First-principles data

Formula, Space group, Case, Method, Remark, E_form [eV per atom], experiment
monoclinic ScAlTaNbO8, "Cm, No. 8", -, DFT-LDA, -, -3.41, -
trigonal TaSi5C6, "P3m1, No. 156", -, DFT (PBEsol), -, -0.12, -
CdH2, Fm-3m, -, DFT (PBEsol), doubtful: it includes the strain energy of another functional's geometry, 0.51, -
tetragonal Zn3P2S8, "P-4n2, No. 118", -, PET-OMat-S (machine-learned potential), -, -0.48, -
orthorhombic LiCd5Ag6Sn4, "Fmm2, No. 42", -, PET-MAD-S 1.6 (machine-learned potential), doubtful: it relaxed to a cell whose proportions differ from the given one's by over 8%, 0.01, -
monoclinic InGa2Al3P2N4, "Cm, No. 8", -, PET-MAD-S 1.6 (machine-learned potential), -, -0.60, -
monoclinic AlB5N6, "Cm, No. 8", "sheet, 1 layer", PET-OMAD-S (machine-learned potential), doubtful: it includes the strain energy of another functional's geometry, -1.14, -
orthorhombic RuPt2NiAl4, "Pmmm, No. 47", -, DFT (PBEsol), -, -0.84, -
epsilon-tantalum(III) nitride, "P-62m, No. 189", -, PET-MAD-S 1.6 (machine-learned potential), -, -1.30, TaN (phase not stated): formation enthalpy = -252.3 kJ/mol (298 K)
cubic BeZn3S4, "P-43m, No. 215", -, DFT (PBE), -, -0.85, -
SiSeS, Ima2, -, RPBE+D3, doubtful: it includes the strain energy of another functional's geometry, -0.58, -
monoclinic WSnTe3Se, "C2/m, No. 12", -, DFT-LDA, doubtful: it includes the strain energy of another functional's geometry, -0.03, -
beta-Sn3N4, P63/m, -, r2SCAN meta-GGA, -, 0.21, -
orthorhombic In3N2As, "Imm2, No. 44", -, PET-OMAD-S (machine-learned potential), -, 0.04, -
orthorhombic ordered Ge0.7Sn0.3, "Imm2, No. 44", -, PET-OMat-S (machine-learned potential), -, 0.04, -
rhombohedral GaScAl2O6, "R3, No. 146", -, DFT (PBEsol), -, -2.93, -